AlFe₃ [P6₃/mmc] by PBEsol+SOC -> DOS within ~0.2 eV of EF 0.645 states/eV per atom, largest local magnetic moment (spin contribution) 2.238 Bohr magnetons, largest magnitude of the atomic orbital moment μL 0.056 Bohr magnetons [experiment: AlFe3 (bcc, CsCl superlattice): ordered moment 2.14 μB (for Fe, Fe II site)]
(100) InZrSc₂ surface [I4/mmm], 13.1 Å thick layer by DFT-r2SCAN -> DOS within ~0.2 eV of EF 1.535 states/eV per atom
(110) Rh₂TaMg surface [P4/mmm], 8.6 Å thick layer by HSEsol+SOC -> DOS within ~0.2 eV of EF 0.451 states/eV per atom
AlAg₂Ti, slab cut parallel to the (110) plane, ≈8-Å-thick layer by rMS-RPBEl (remark: doubtful) -> DOS within ~0.2 eV of EF 0.637 states/eV per atom, spin polarisation near the Fermi level 26.62 %
(112̄0) CuGePSe surface [R3m], 9.6 Å thick layer by DFT-PBEsol -> DOS within ~0.2 eV of EF 0.164 states/eV per atom
SnTa₈ [I4/mmm] by DFT-PBEsol -> DOS within ~0.2 eV of EF 1.029 states/eV per atom
Sn₂Ir₂Ca [P4/nmm] by SCAN+rVV10 -> DOS within ~0.2 eV of EF 0.419 states/eV per atom
(110) ZnZr₃N surface [Cmcm], 12.7 Å thick layer by r2SCAN+rVV10 -> DOS within ~0.2 eV of EF 0.844 states/eV per atom
SrCaAu2Ga2 [P-3m1], (11-20) surface, 9.1 Å film by DFT-r2SCAN -> DOS within ~0.2 eV of EF 0.542 states/eV per atom
D019 Ti3Sn [P63/mmc], (0001) surface, 4.7 Å film by DFT-r2SCAN -> DOS within ~0.2 eV of EF 1.855 states/eV per atom
(112̄0) Au₃Sb₂ surface [R3̄m], 4.0 Å thick layer by DFT-HSE06 -> DOS within ~0.2 eV of EF 0.314 states/eV per atom
(101) Zn₃Pt₂Rh surface [P4/mmm], 11.4 Å thick layer by vdW-DF3-opt2 -> DOS within ~0.2 eV of EF 0.374 states/eV per atom
(010) MoW surface [Cmme], 8.9 Å thick layer by DFT-r2SCAN -> DOS within ~0.2 eV of EF 0.717 states/eV per atom
(110) Cu₄Ni₅Co surface [P4/mmm], 5.2 Å thick layer by DFT-HSE06 (remark: doubtful: the cells may be in different spin or electronic states, so their differences needn't come from the stated change) -> DOS within ~0.2 eV of EF 0.202 states/eV per atom, spin polarisation near the Fermi level 3.34 %, largest local magnetic moment (spin contribution) 2.250 Bohr magnetons
(101) FePdOTe surface [P4/nmm], 3.5 Å thick layer by PBEsol+SOC (remark: doubtful: the cells may differ in a second way, such as a distortion that only some of them made, so their differences needn't come from the stated change) -> DOS within ~0.2 eV of EF 0.869 states/eV per atom, largest local magnetic moment (spin contribution) 2.994 Bohr magnetons
BaSr3Zn2 [P4mm], (110) surface, 11.1 Å film by BEEF-vdW (remark: doubtful) -> DOS within ~0.2 eV of EF 1.156 states/eV per atom
HfRuCoAl [F-43m], (110) surface, 8.6 Å film by DFT-HSE06 -> DOS within ~0.2 eV of EF 0.320 states/eV per atom
(001) Ni₂Ir surface [I4/mmm], 20.6 Å thick layer by r2SCAN+rVV10 -> DOS within ~0.2 eV of EF 1.606 states/eV per atom
Ag8In [I4/mmm], (100) surface, 4.3 Å film by DFT-PBEsol (remark: doubtful) -> DOS within ~0.2 eV of EF 0.256 states/eV per atom
(101̄0) Au₅Ba surface [P6/mmm], 16.0 Å thick layer by r2SCAN+rVV10 -> DOS within ~0.2 eV of EF 0.343 states/eV per atom
CoSi [Pnma], (100) surface, 10.6 Å film by PBEsol+SOC -> DOS within ~0.2 eV of EF 0.732 states/eV per atom, largest local magnetic moment (spin contribution) 0.777 Bohr magnetons, largest magnitude of the atomic orbital moment μL 0.030 Bohr magnetons
(010) Cu₅PtSc₆ surface [Cmmm], 13.6 Å thick layer by DFT-HSE06 -> DOS within ~0.2 eV of EF 0.548 states/eV per atom
TiPtAuCu [I-4m2], (100) surface, 11.7 Å film by r2SCAN+SOC (remark: doubtful) -> DOS within ~0.2 eV of EF 0.683 states/eV per atom
La5Cu4Zn [P4/mmm], (101) surface, 7.1 Å film by vdW-DF (remark: doubtful) -> DOS within ~0.2 eV of EF 1.103 states/eV per atom
CaYPt4In2 [P-6m2], (11-20) surface, 4.5 Å film by HSE12 -> DOS within ~0.2 eV of EF 0.407 states/eV per atom
(112̄0) ZnNiCaSr surface [R3m], 8.3 Å thick layer by MS0 (remark: doubtful) -> DOS within ~0.2 eV of EF 0.541 states/eV per atom
(110) AlCuAg₂ surface [P4mm], 6.4 Å thick layer by DFT-r2SCAN -> DOS within ~0.2 eV of EF 0.362 states/eV per atom
(001) IrZr surface [Cmcm], 8.6 Å thick layer by DFT (LDA) -> DOS within ~0.2 eV of EF 0.777 states/eV per atom
Ti6C5 [C2/m], (110) surface, 13.1 Å film by DFT (LDA) -> DOS within ~0.2 eV of EF 0.432 states/eV per atom
(100) NiIrBaSi₂ surface [I4̄m2], 8.0 Å thick layer by DFT (LDA) -> DOS within ~0.2 eV of EF 0.525 states/eV per atom
Co₂MoTi₃ [P4/mmm] by DFT-HSE06 -> DOS within ~0.2 eV of EF 0.627 states/eV per atom
Zr2Ta2Rh [I4/mmm], (110) surface, 9.4 Å film by DFT-r2SCAN -> DOS within ~0.2 eV of EF 0.815 states/eV per atom